Computed values

Q: What does harmonic transition-state theory on RPBE//rev-vdW-DF2 give for the reaction SiH3CH3* → SiH2CH3* + H* on Si-terminated NbSi2(10-12) precovered with 9.1 Cl per nm² (1.53 nm² cell) (remark: the surface itself rearranges; an adsorbed state may be short-lived; the layer has a lower arrangement that the search missed; the layer rearranges into a higher form than its reference, and a lower one may exist; the search may have missed a lower arrangement of the layer; may include a further rebuilding of the surface; the barrier may be far too high, as the top wasn't joined to the reactant; getting through the layer probably has a higher barrier; no saddle, as the path falls straight to the products; the reactant is unbound in this method, so this means little)?
A: The log10 of the forward rate constant in s⁻¹ (200 °C) is 1.9, the log10 of the forward rate constant in s⁻¹ (300 °C) is 3.4 and the log10 of the forward rate constant in s⁻¹ (400 °C) is 4.4.

Q: What does harmonic transition-state theory on r²SCAN+rVV10//rev-vdW-DF2 give for the reaction Mo((CH3)3CN)2(N(CH3)2)2* → Mo(CH3C(CH2)(CH3)N)((CH3)3CN)(N(CH3)2)2* + H* on Mo(321) precovered with 7.8 H per nm² (surface cell area 1.67 nm²) (remark: the same calculation in rev-vdW-DF2 missed its lab check on clean surfaces' barriers; may be too fast, as any rise to the separated fragments isn't counted)?
A: The log10 of the forward rate constant in s⁻¹ (200 °C) is 7.1, the log10 of the forward rate constant in s⁻¹ (300 °C) is 8.0, the log10 of the forward rate constant in s⁻¹ (400 °C) is 8.7 and the log10 of the reaction probability per collision from the gas (300 °C, if the layer doesn't block it) is 0.0.

Task: estimate the harmonic transition-state theory on rev-vdW-DF2 result for dissociation of adsorbed CH3C(CH3)NH into CH3C(CH3)N* and H* on Al-terminated NiAl(100) (remark: this method missed its lab check on barriers).
Answer: log10 of the forward rate constant in s⁻¹ (200 °C) 1.2, log10 of the forward rate constant in s⁻¹ (300 °C) 3.7, log10 of the forward rate constant in s⁻¹ (400 °C) 5.4, log10 of the backward rate constant in s⁻¹ (300 °C, per site at unit coverages) -0.6 and log10 of the reaction probability per collision from the gas (300 °C) 0.0

Q: What does harmonic transition-state theory on rev-vdW-DF2 give for the reaction Rh(MeCp)(chd)* → Rh(chd)* + (MeCp)* on Rh(211) (chd: 1,3-cyclohexadiene) (remark: this method missed its lab check on barriers; an adsorbate's ring lies on the surface, and has nearly left its metal; no saddle, as the path falls straight to the products)?
A: The log10 of the forward rate constant in s⁻¹ (200 °C) is 12.2, the log10 of the forward rate constant in s⁻¹ (300 °C) is 12.4 and the log10 of the forward rate constant in s⁻¹ (400 °C) is 12.5.

Q: What does harmonic transition-state theory on RPBE//rev-vdW-DF2 give for breakdown of SiFCH3 already adsorbed on Co/Si-terminated CoSi2(110) into CH3* and SiF*?
A: The log10 of the forward rate constant in s⁻¹ (200 °C) is 2.1, the log10 of the forward rate constant in s⁻¹ (300 °C) is 3.9, the log10 of the forward rate constant in s⁻¹ (400 °C) is 5.1 and the log10 of the backward rate constant in s⁻¹ (300 °C, per site at unit coverages) is 3.2.

Task: estimate the harmonic transition-state theory on RPBE//rev-vdW-DF2 result for the reaction HI* → H* + I* on Ir(111) precovered with 1.9 (MeCp) per nm² (surface cell area 1.61 nm²) (remark: the saddle is mainly another motion than the bond's breaking; the reactant is unbound in this method, so this means little).
Answer: log10 of the forward rate constant in s⁻¹ (200 °C) 10.8, log10 of the forward rate constant in s⁻¹ (300 °C) 11.2 and log10 of the forward rate constant in s⁻¹ (400 °C) 11.4

Q: What does harmonic transition-state theory on rev-vdW-DF2 give for the reaction Hf(NH3)Cl3* → Hf(NH2)Cl3* + H* on Hf/N-terminated HfN(100) (remark: this method missed its lab check on barriers; the barrier may be too low, as DFT didn't follow the whole path)?
A: The log10 of the forward rate constant in s⁻¹ (200 °C) is 10.8, the log10 of the forward rate constant in s⁻¹ (300 °C) is 11.0, the log10 of the forward rate constant in s⁻¹ (400 °C) is 11.2 and the log10 of the backward rate constant in s⁻¹ (300 °C, per site at unit coverages) is -3.7.

Q: What does harmonic transition-state theory on r²SCAN+rVV10//rev-vdW-DF2 give for decomposition of Ir(CH2CHCH)* to Ir* + CH2CHCH* on Al/Ir-terminated IrAl(110) pre-dosed with 5.9 Al(CH3) per nm² (surface cell area 1.02 nm²) (remark: the same calculation in rev-vdW-DF2 missed its lab check on clean surfaces' barriers; the layer rearranges into a higher form than its reference, and a lower one may exist; an adsorbed state may be short-lived; the saddle is mainly another motion than the bond's breaking)?
A: The log10 of the forward rate constant in s⁻¹ (200 °C) is -9.4, the log10 of the forward rate constant in s⁻¹ (300 °C) is -5.3 and the log10 of the forward rate constant in s⁻¹ (400 °C) is -2.4.